Simulation summary

We ran Vashishta (force field) on 6H-SiC (-1.6% biaxial strain in the (0001) plane) and found that its E_strain is 8.122 meV/atom and its avg. in-plane stress (+ = tension) is -7.982 GPa.
We ran CHGNet 0.3.0 (machine-learned potential) on Sr2TiNbO6 (space group #123) (+1.6% biaxial strain in the (100) plane) and found that its E_strain is 5.081 meV/atom and its avg. in-plane stress (+ = tension) is 3.845 GPa.
We ran PET-OMat-S (machine-learned potential) on Cu3TeS3Cl (space group #160) (+1.5% shear strain between [1-100] and [11-20]) and found that its E_strain is 0.360 meV/atom and its shear stress σs is 0.381 GPa.
We ran GFN1-xTB (tight binding) on SnSi2Ge3 (space group #119) (+0.75% biaxial strain in the (001) plane) and found that its E_strain is 0.829 meV/atom and its avg. in-plane stress (+ = tension) is 0.713 GPa.
We ran CHGNet 0.3.0 (machine-learned potential) on Ba2MnVO6 (space group #25) (-1.5% biaxial strain in the (001) plane) and found that its E_strain is 2.933 meV/atom and its avg. in-plane stress (+ = tension) is -2.311 GPa.
When TaMo3CN (space group Cm) (+2.25% biaxial strain in the (001) plane) is calculated with PET-OMat-S (machine-learned potential), the E_strain is 12.89 meV/atom and the avg. in-plane stress (+ = tension) is 6.576 GPa.
When In2GaAlN4 (space group #8) (+2% biaxial strain in the (001) plane) is calculated with GFN1-xTB (tight binding), the E_strain is 4.779 meV/atom and the avg. in-plane stress (+ = tension) is 2.493 GPa.
We ran revTPSS on Sc2GeHfO7 (space group Cm) (+2% biaxial strain in the (001) plane, other dimensions held) and found that its E_strain is 9.041 meV/atom and its avg. in-plane stress (+ = tension) is 5.767 GPa.
We ran MEAM (force field) on wurtzite AlN (space group P63mc) (+1.5% shear strain between [0001] and [1-100]) and found that its E_strain is 0.506 meV/atom and its shear stress σs is 1.036 GPa.
We ran PET-OMAD-S+D3(BJ) (machine-learned potential) on ScAlO3 (space group #155) (-2% biaxial strain in the (0001) plane) and found that its E_strain is 10.83 meV/atom and its avg. in-plane stress (+ = tension) is -9.036 GPa.
We ran GFN1-xTB (tight binding) on Si3GeSn2 (space group #119) (+6.75% shear strain between [001] and [110]) and found that its E_strain is 11.52 meV/atom and its shear stress σs is 1.944 GPa.
When rock-salt PbTe (-1% biaxial strain in the (001) plane) is calculated with DFT-PBE, the E_strain is 2.576 meV/atom and the avg. in-plane stress (+ = tension) is -1.164 GPa.
When cubic perovskite CsSnBr3 (+0.5% biaxial strain in the (110) plane) is calculated with PET-OMAD-S (machine-learned potential), the E_strain is 0.200 meV/atom and the avg. in-plane stress (+ = tension) is 0.169 GPa.
We ran SevenNet-0 (machine-learned potential) on CoIr2NiSi4 (space group #6) (-1% biaxial strain in the (001) plane) and found that its E_strain is 1.878 meV/atom and its avg. in-plane stress (+ = tension) is -2.308 GPa.
When CdHgSeTe (space group #25) (-3% biaxial strain in the (001) plane, other dimensions held) is calculated with r2SCAN+rVV10, the E_strain is 19.75 meV/atom and the avg. in-plane stress (+ = tension) is -3.500 GPa.
We ran rigid-ion Morse (force field) on Ba2ZrTiO6 (space group #123) (-2.4% biaxial strain in the (110) plane, other dimensions held) and found that its E_strain is 21.56 meV/atom and its avg. in-plane stress (+ = tension) is -11.24 GPa.
We ran PET-OMat-S+D3(BJ) (machine-learned potential) on MoSSe (space group #186) (+1.6% uniaxial strain along [1-100], other dimensions held) and found that its E_strain is 2.724 meV/atom and its uniaxial stress σ (positive in tension) is 2.934 GPa.
When MgCu6Zn (space group P4/mmm) (-1.6% biaxial strain in the (110) plane) is calculated with CHGNet 0.3.0 (machine-learned potential), the E_strain is 2.799 meV/atom and the avg. in-plane stress (+ = tension) is -2.107 GPa.
When WMo3Te8 (space group Imm2) (-1.6% biaxial strain in the (010) plane) is calculated with rVV10, the E_strain is 6.017 meV/atom and the avg. in-plane stress (+ = tension) is -2.306 GPa.
When SnSi4 (space group #166) (-2.4% biaxial strain in the (10-10) plane) is calculated with GFN1-xTB (tight binding), the E_strain is 12.52 meV/atom and the avg. in-plane stress (+ = tension) is -3.524 GPa.
When SnGe3O8 (space group Cmmm) (-3% uniaxial strain along [001]) is calculated with PET-MAD-S 1.6 (machine-learned potential), the E_strain is 12.31 meV/atom and the uniaxial stress σ (positive in tension) is -13.45 GPa.
When Pb2SSe (space group #166) (-1.5% biaxial strain in the (0001) plane) is calculated with DFT-PBE, the E_strain is 3.127 meV/atom and the avg. in-plane stress (+ = tension) is -1.164 GPa.
We ran MACE-MPA-0 (machine-learned potential) on BaSnS2 (space group #14) (+2% uniaxial strain along [010], other dimensions held) and found that its E_strain is 1.304 meV/atom and its uniaxial stress σ (positive in tension) is 0.663 GPa.
We ran DFT-PBE on Ba2TiSnO6 (space group #25) (+0.5% uniaxial strain along [001]) and found that its E_strain is 0.106 meV/atom and its uniaxial stress σ (positive in tension) is 0.681 GPa.
We ran EAM (force field) on Mo6Co7 μ phase (-0.8% biaxial strain in the (0001) plane) and found that its E_strain is 2.010 meV/atom and its avg. in-plane stress (+ = tension) is -2.998 GPa.
When Y3ScCu4 (space group #229) (-1% biaxial strain in the (111) plane) is calculated with SevenNet-0 (machine-learned potential), the E_strain is 1.298 meV/atom and the avg. in-plane stress (+ = tension) is -1.035 GPa.
We ran MACE-MPA-0 (machine-learned potential) on CaNi2P2 (space group #139) (+3.6% uniaxial strain along [001]) and found that its E_strain is 6.913 meV/atom and its uniaxial stress σ (positive in tension) is 3.911 GPa.
We ran PBEsol+U on Mg3CdZn2O6 (space group #8) (-1.2% biaxial strain in the (001) plane) (remark: doubtful: it includes the strain energy of another functional's geometry) and found that its E_strain is -0.109 meV/atom.
When GeSi4 (space group R3m) (+3% uniaxial strain along [11-20]) is calculated with SevenNet-l3i5 (machine-learned potential), the E_strain is 6.868 meV/atom and the uniaxial stress σ (positive in tension) is 3.477 GPa.
We ran MACE-MPA-0 (machine-learned potential) on WMo5 (space group #123) (-2.4% uniaxial strain along [001]) and found that its E_strain is 12.13 meV/atom and its uniaxial stress σ (positive in tension) is -10.16 GPa.
We ran DFT-r2SCAN on WMoGeSi3 (space group #38) (-2.25% uniaxial strain along [001]) and found that its E_strain is 11.28 meV/atom and its uniaxial stress σ (positive in tension) is -11.96 GPa.
We ran DFT (LDA) on HfSnSi2O8 (space group #119) (-0.5% biaxial strain in the (001) plane) and found that its E_strain is 0.634 meV/atom and its avg. in-plane stress (+ = tension) is -1.999 GPa.